According to r2SCAN meta-GGA, the recoil ejection of F from the surface of initially clean Al(111) surface with F at a coverage of 1.2 × 10¹⁴ cm⁻² (momentum imparted along the outward normal to the topmost atom, F, held to the surface by 1 F-Al bond, 0.83 nm² surface cell at 0 K) (remark: this method missed its lab check on differences between elements' cohesive energies) has a rigid dissociation energy for loss of neutral F (no atoms relaxed) of 5.26 eV.
At the HSE06 on r2SCAN geometries level, the recoil ejection of GeH from the surface of Ge(100)(2×1) with every dimer capped by OH on one atom and H on the other, the OH groups all on the same side of the row (center-of-mass impulse on GeH along the outward normal, with its Ge atom 2.12 Å below the highest atom and 3 Ge-Ge bonds to the substrate, cell area 1.28 nm², T = 0 K) (remark: the same calculation in r2SCAN missed its lab check on differences between elements' cohesive energies) shows a ΔE for removal of neutral GeH to infinity (all atoms frozen) of 5.83 eV.
According to r2SCAN meta-GGA, the recoil ejection of N from the surface of free h-BN monolayer in vacuum (kicked atom N, the highest in the slab, with 3 N-B bonds to the surface, launched at 25° to the outward surface normal, azimuth random among open directions, cell area 4.06 nm², 0 K) (remark: not checked against measurements) has a rigid dissociation energy for loss of neutral N (no atoms relaxed) of 13.19 eV.
According to RPBE on r2SCAN geometries, the recoil ejection of H from the surface of bare p(2×2) buckled-dimer (100) surface of silicon modified by adding 1.7 HCl per square nanometer (T = 0 K, cell area A = 1.18 nm², outward recoil ⊥ surface, H bound to 1 surface Si, height −0.51 Å relative to the topmost atom) (remark: the same calculation in r2SCAN missed its lab check on differences between elements' cohesive energies) has a rigid dissociation energy for loss of neutral H (no atoms relaxed) of 3.34 eV.
According to PBEsol on r2SCAN geometries, the recoil ejection of Si(NH3) from the surface of β-Si₃N₄(0001) with 6.0 NH₂ and 6.0 NH per nm², after adding 0.7 HCl per nm² (entire Si(NH₃) fragment knocked perpendicularly away from the surface, initially held by 3 Si–N bonds with its Si atom 2.70 Å lower than the highest atom, lateral cell area 1.50 nm², 0 K) (remark: not checked against measurements) has a ΔE for removal of neutral Si(NH₃) to infinity (all atoms frozen) of 16.00 eV.
At the PBEsol on r2SCAN geometries level, the recoil ejection of F from the surface of α-cristobalite SiO₂(101) surface with 4.9 F atoms per nm² (1.63 nm² cell at 0 K, topmost F with 1 F-Si bond to the surface, kick at 50° from the outward normal and a random open azimuth) (remark: not checked against measurements) shows a rigid dissociation energy for loss of neutral F (no atoms relaxed) of 7.38 eV.
According to PBEsol on r2SCAN geometries, the recoil ejection of HfF from the surface of F-substituted a-HfO₂ that started with 6.7 OH per nm², with 5.0 F per nm² replacing OH (kick along the outward surface normal applied to HfF as a unit, 3 Hf-O and 2 Hf-F surface bonds, Hf 1.91 Å beneath the topmost atom, 1.19 nm² supercell, T = 0 K) (remark: not checked against measurements; a learned potential made the glass) has a ΔE for removal of neutral HfF to infinity (all atoms frozen) of 20.10 eV.
At the PBEsol on r2SCAN geometries level, the recoil ejection of Cl from the surface of initially clean Pt(111) surface with Cl at a coverage of 1.2 × 10¹⁴ cm⁻² (outermost Cl atom with 3 Cl-Pt bonds to the surface, recoil along the outward surface normal, 0.80 nm² cell, 0 K) (remark: the same calculation in r2SCAN missed its lab check on differences between elements' cohesive energies) shows a rigid dissociation energy for loss of neutral Cl (no atoms relaxed) of 3.40 eV.
At the r2SCAN+rVV10 on r2SCAN geometries level, the recoil ejection of In from the surface of adsorbate-free In₀.₅Ga₀.₅As(110) (recoil of an In lying 0.71 Å below the topmost atom (3 In-As bonds to the surface) at 25° to the outward normal, random open azimuth, 1.46 nm² supercell at 0 K) (remark: not checked against measurements) shows a rigid dissociation energy for loss of neutral In (no atoms relaxed) of 5.56 eV.
According to r2SCAN+rVV10 on r2SCAN geometries, the recoil ejection of Ga from the surface of adsorbate-free GaP(110) (primary knock-on atom Ga, 0.60 Å deeper than the outermost atom, 3 Ga–P bonds to the slab, directed along the normal toward vacuum, 1.25 nm² cell, 0 K) (remark: not checked against measurements) has a rigid dissociation energy for loss of neutral Ga (no atoms relaxed) of 6.54 eV.
According to RPBE on r2SCAN geometries, the recoil ejection of Cl from the surface of initially bare cubic TaN(100), then modified (added Cl: 1.3 per nm²) (kick along the outward normal to the Cl atom, which has 1 Cl-Ta bond to the surface and is outermost, 0.77 nm² cell at 0 K) (remark: not checked against measurements) has a rigid dissociation energy for loss of neutral Cl (no atoms relaxed) of 4.26 eV.
According to PBEsol on r2SCAN geometries, the recoil ejection of Cl from the surface of Mo(110), with half a layer of O in threefold hollows (2×1), then modified (added Cl: 7.2 per nm²) (outermost Cl atom with 3 Cl-Mo bonds to the surface, recoil along the outward surface normal, 1.12 nm² cell, 0 K) (remark: the same calculation in r2SCAN missed its lab check on differences between elements' cohesive energies) has a rigid dissociation energy for loss of neutral Cl (no atoms relaxed) of 3.39 eV.
At the RPBE on r2SCAN geometries level, the recoil ejection of AlCl from the surface of α-Al₂O₃ (0001) surface after substituting 2 Cl for O at 2.9 per square nanometre, starting from the bare surface (kick along the outward normal to the group fragment of 1 Al and 1 Cl as a whole with ligands that it shared with its neighbours, which has 3 Al-O and 1 Cl-Al bonds to the surface and whose Al lies 2.31 Å below the highest atom, 1.37 nm² cell at 0 K) (remark: not checked against measurements) shows a frozen-atom removal energy (to take neutral fragment of 1 Al and 1 Cl far away with every atom frozen) of 10.28 eV.
According to HSE06 on r2SCAN geometries, the recoil ejection of H from the surface of H-passivated Si₀.₅Ge₀.₅(100)-2×1 (one H on every dimer atom) after an uptake of 3.3 HF/nm² (T = 0 K, cell area A = 1.22 nm², outward recoil ⊥ surface, H bound to 1 surface Ge, height −1.79 Å relative to the topmost atom) (remark: not checked against measurements) has a rigid dissociation energy for loss of neutral H (no atoms relaxed) of 3.17 eV.
According to r2SCAN meta-GGA, the recoil ejection of InF from the surface of a-InGaZnO₄, initially bare, after adding HF at 7.7 nm⁻² (kick along the outward surface normal applied to InF as a unit, 3 In-O and 2 In-F surface bonds, In 1.80 Å beneath the topmost atom, 1.16 nm² supercell, T = 0 K) (remark: not checked against measurements; a learned potential made the glass) has a ΔE for removal of neutral InF to infinity (all atoms frozen) of 9.38 eV.
According to r2SCAN meta-GGA, the recoil ejection of Nb from the surface of Nb(100) without adsorbates (outward normal recoil of the highest atom, an Nb with 9 Nb-Nb surface bonds, cell area 0.87 nm², 0 K) (remark: this method missed its lab check on differences between elements' cohesive energies) has a rigid dissociation energy for loss of neutral Nb (no atoms relaxed) of 6.94 eV.